Calculated properties

formula & space group & system & theory & remark & relative energy vs. the C2/m ordering with 100% heteroatomic pairs [meV/atom] \\
\hline
monoclinic AgCuRb$_4$P$_2$ & Cm, monoclinic & - & vdW-DF2 & doubtful: it includes the strain energy of another functional's geometry & 1.488 \\
monoclinic ordered K$_2$Cd$_{0.5}$Zn$_{0.5}$Sn & C2/m, monoclinic & 33% unlike-species pairs, C2/m ordering & hybrid DFT (HSE06) & doubtful: it includes the strain energy of another functional's geometry & -1.687 \\